Calculations on the gallium aluminum arsenide GaAl2As3 [I-4m2] with GFN1-xTB (tight binding) yield a volume of 22.4 Å³/atom. Calculations on zinc-blende GaSb [F-43m] (-3% uniaxial strain along [001]) with LAK yield a volume of 30.3 Å³/atom. With DFT (LDA), we obtain for intermetallic CuAl3 [I4/mmm] a volume of 14.4 Å³/atom. With rev-vdW-DF2, we obtain for the hafnium zirconium carbide Hf2ZrC3 [P-3m1] a volume of 12.6 Å³/atom. Calculations on the lanthanum rhodium silicide LaRh2Si2 [I4/mmm] with DFT-PBE yield a volume of 17.7 Å³/atom. Calculations on LiAgIn2Te4 [I-4] with DFT (LDA) yield a volume of 31.3 Å³/atom. Calculations on the hafnium ruthenium platinum silicide HfRuPtSi2 [I-4m2] with DFT-PBEsol yield a volume of 15.2 Å³/atom. With DFT-r2SCAN, we obtain for NiAl5 [P4/mmm] a volume of 14.5 Å³/atom.